[HSE06] copper interstitial near the heterointerface of an amorphous HfO2 film on amorphous In3GaZn2O8, in amorphous In3GaZn2O8, 0.5 Å from interface 2, coordinated by 4 O and 1 Zn in charge state +3 and by 2 O and 1 Zn in charge state +1 (remark: one site in one model; one charge is only metastable; the glass itself may hold the carrier; includes a wider rearrangement of the stack; includes rebonding): vertical level above valence band of amorphous In3GaZn2O8 (charge +1 to +2) = 0.78 eV, relaxation energy after the vertical transition (charge +1 to +2) = 1.50 eV, mass-weighted displacement ΔQ between the charge states (+2/+1) = 21.6 amu^½ Å
[HSE06 ΔSCF on r2SCAN+rVV10 geometries] clean wurtzite ZnO(10-10), F atom (bonded to 2 Zn of the surface) of reacted NF3 (split into FN (on O) and 2 × F (on Zn)), adsorbed at a surface density of 0.75 × 10¹⁴ per cm² (remark: its lab check passed, but had no case like this; other products may be lower): core-level F 1s binding energy (from the vacuum level of the adsorbate-free surface, calibrated to one measured line) = 688.88 eV
[r2SCAN+rVV10] ZrO2:Pr (Pca2₁, 12.5% cation-site substitution, 3.12% of O sites vacant for charge balance), zero external stress, one Zr28Pr4O62 SQS supercell, one domain, index 1 for the long axis and 3 for the polar axis, pointing along P relative to fluorite (remark: not checked against measurements; the polar phase is strongly distorted): elastic constant C44 = 68 GPa, elastic constant C55 = 60 GPa, elastic constant C66 = 77 GPa
[binary-encounter-Bethe (BEB) theory on G0W0 levels//ωB97X-D3(BJ)] gaseous NbI4, name: niobium tetraiodide (remark: not checked against measurements): total electron-impact ionization cross section at 50 eV = 27.4 Å², total electron-impact ionization cross section at 70 eV = 26.9 Å², total electron-impact ionization cross section at 100 eV = 24.5 Å², total electron-impact ionization cross section at 200 eV = 17.8 Å², total electron-impact ionization cross section at 500 eV = 9.77 Å², total electron-impact ionization cross section at 1000 eV = 5.76 Å²
[r2SCAN] zinc blende gallium antimonide, hydrogen–gallium complex (H_i–Ga_Sb), Cs configuration, almost trigonal C3v, q = -1: bond length H-Ga (the shortest at the defect, 64-site cell, one k-point) = 1.623 Å, net spin moment = 0 μB
[r2SCAN] germanium-I, oxygen–sulfur complex (O_i–S_Ge), at the measured lattice, charge +1, Cs symmetry, local vibrational mode: the 3rd highest of 3 (remark: the cell may be too small): harmonic wavenumber = 315 cm-1, harmonic wavenumber (64-site cell, one k-point) = 306 cm-1, harmonic wavenumber (³⁴S in place of ³²S at the defect's S) = 308 cm-1
[PBEsol] clean Mo(110), band of the rock of CH3 bonded to N (mixed with the wag of CH2 bonded to two Mo and N; 2 modes per cell) at the reacting site after the step NMe2* → MeN=CH2* + H* (earlier: NMe2 is adsorbed alone), simulation cell of 1.1 nm² (remark: not checked against measurements; the product may have lower forms): infrared intensity (per cell, field normal to the surface) = 0.3 km/mol
[r2SCAN+rVV10 on rescaled rev-vdW-DF2 geometries] Sn substituting for one Si atom at a depth of 0.4 Å in Sc-terminated ScSi(010), unit-cell axes c < a < b (remark: the same calculation in rev-vdW-DF2 missed its lab check on pure metals; reference state: run without spin, though it may be magnetic): segregation energy (from the like site 5.4 Å deep, negative if this site is favored) = -0.58 eV